Simulation summary

Q: What does ωB97M-V//r2SCAN+rVV10 give for the reaction O-AlEt2* + NH3 → O-AlEt(NH2)* + C2H6 (co-reactant's ligand exchange; following O-H* + AlEt3 → O-AlEt2* + C2H6; the grafted Al is bonded to one O and one OH of the surface) on hydroxylated α-cristobalite SiO2(101) with 4.9 single silanols per nm² (1.63 nm² slab cell) (remark: r2SCAN+rVV10 missed its lab check on barriers)?
A: The ΔE‡ (from the adsorbed state) is 0.95 eV, the ΔE‡ measured from the infinitely separated reactants is -0.05 eV and the reverse barrier height with respect to the products in their adsorbed state is 0.76 eV.

Q: What does HSE06-D3(BJ)//r2SCAN+rVV10 with a CCSD(T) cluster correction give for the etch step (*Si)(*SiH)SiF2 + HF(g) → (*Si)SiF3 + *SiH2 (HF breaking the Si-Si chain bond; once the site has reacted with 1 HF) on Si(110) surface with each topmost Si atom bonded to one H atom (periodic slab with a lateral area of 1.25 nm²) (remark: r2SCAN+rVV10 missed its lab check on barriers)?
A: The barrier height ΔE‡ above the adsorbed pre-reaction complex is 1.60 eV, the transition-state energy minus the sum of the isolated reactant energies is 1.37 eV and the reverse barrier is 2.01 eV.